Computed values

Calculations on a surface Cu atom (bonded to O, and to N of the adsorbate; 0.5 Å below the adsorbate-free surface's top heavy atom) beside intact adsorbed pyridine on bare Cu2O(111) surface (surface coverage 0.81 nm⁻²) with PBEsol ΔSCF on r2SCAN+rVV10 geometries (remark: its lab check passed, but had no case like this; another termination may be more stable; the surface is metastable, as it has a lower form; includes a rearrangement of the slab; less sure for a transition metal in a compound) yield a copper 2p3/2 core-electron binding energy shift (ΔCEBE) from the same level in the substrate of 0.52 eV. With r2SCAN ΔSCF on r2SCAN+rVV10 geometries, we obtain for a Cu atom (in C5H7CuO2; bonded to 2 O, and to 2 W of the surface) of the adsorbed product of the step Cu(acac)2 → Cu(acac)* + acac* on adsorbate-free W(110) (surface coverage 0.88 nm⁻²) (remark: not checked against measurements; the product may have lower forms; less sure for a transition metal in a compound) a core-level Cu 2p3/2 binding-energy shift (relative to Cu bonded to 2 O and 2 C in gaseous Cu(hfac)(vtms), after adding the adsorbate-free surface's work function) of -2.30 eV, an initial-state part of the Cu 2p3/2 shift (relative to Cu bonded to 2 O and 2 C in gaseous Cu(hfac)(vtms), after adding the adsorbate-free surface's work function) of 0.47 eV and a final-state (screening) part of the Cu 2p3/2 shift (relative to Cu bonded to 2 O and 2 C in gaseous Cu(hfac)(vtms), after adding the adsorbate-free surface's work function) of -2.77 eV.